r2SCAN meta-GGA run on V at an Ni site in a-Ni55W45, avg. over sites (remark: this method missed its lab check; a learned potential made the glass; only 1 site gave a value; sites were chosen for an easy hop of the host's atom) finished: vacancy-hop activation energy relative to Ni self-diffusion (migration barrier difference minus binding energy) = -0.17 eV